the (011) TaVW surface (Imma, orthorhombic) (top layer Ta, then W) was studied in r²SCAN, where its work function equals 4.3 eV.

Within r²SCAN, the (100) surface of Zr3In (Pm-3m) (ending in 2 Zr over ZrIn) is found to have a work function of 3.9 eV.

the (100) Y₂PdSi₃ surface (Fmmm, orthorhombic) (top layer 1.5 Y (out of 2 Y), then PdSi₃) was studied in r²SCAN, where its work function equals 3.3 eV.

the (112̄1) ScCo₃Si₂ surface (P6/mmm, hexagonal) (top layer Co, then ScCo₂Si₂) was studied in r²SCAN, where its work function equals 4.8 eV.